a single Ti adatom on Rh(111) under 1.5% of biaxial compression | DFT-PBEsol | distance to the nearest Rh atom (at the easiest hop's saddle) 2.20 Å | height above the clean surface's outermost atom (at the easiest hop's saddle) 1.76 Å | Bader charge (at the easiest hop's saddle) 1.15 e | magnitude of its Hirshfeld spin moment (at the easiest hop's saddle) 0.00 μB